At the r²SCAN on r²SCAN+rVV10 geometries level, a free-standing (-111) film of 6 cation layers cut from monoclinic (P21/c) HfO2 (bare, doped with 1 Ti for Hf per 44 Å² cell, dopants in the second cation layer) (remark: the same calculation in r2SCAN+rVV10 missed its lab check) shows a segregation energy from the film's middle (negative if favorable) of 0.025 eV per Ti.